crystal  space group  system  theory  result
SnNb4B4S  P-6m2, no. 187  -  GGA-PBE  net magnetic moment μ 0.0 μB per atom
lanthanum titanium niobium oxide LaTiNbO6  C2, no. 5  -  r²SCAN  theoretical density 5.40 g/cm³; energy above the convex hull of competing phases 20 meV per atom; cohesive energy of the solid 6.94 eV/atom
TaPO2N2  I41md  compare: mixture  LDA against the same mixture  ΔE_LDA vs. competing-phase mixture 12 meV per atom
orthorhombic silicon disulfide  -  -  HSE06+D3  net magnetic moment μ 0.0 μB per atom
titanium(IV) sulfide  P21/c, no. 14  -  GGA-PBE  net magnetic moment μ 0.0 μB per atom
LiCs3BS4  C2/m, no. 12  -  r²SCAN  ΔH_f -1.2 eV/atom
potassium strontium yttrium selenide K2SrY2Se5  P2/m, no. 10  -  r2SCAN+rVV10  cell volume per atom 29 Å^3/atom
GdRuAl4 intermetallic  Cmcm, no. 63  -  r²SCAN  net magnetic moment μ 0.0 μB per atom